DFT results

According to r2SCAN, Zr3C2O(010) surface (C2/m, No. 12) (14.7 Å film) has an E_surf of 2.36 J m⁻².

According to PBEsol, In4Ga3P6As (Cm, No. 8) has an a of 6.998 Å, a b-axis lattice constant of 4.041 Å and a lattice constant c of 23.34 Å.

At the PBEsol level, a neutral Ga vacancy (next to 3 N and 1 P) in Ga6N2P3As (P3m1) (48-atom cell) (remark: doubtful: the moment doesn't fit the electron count, so bands are partly filled on this k-mesh) shows a net magnetic moment of the simulation cell (spin only) of 0.821 Bohr magnetons and a maximum atom-resolved spin moment of 0.350 Bohr magnetons.

According to HSE06+D3, Sb6STe8 (Cm, No. 8) has an average spacing between adjacent layers of 10.23 Å.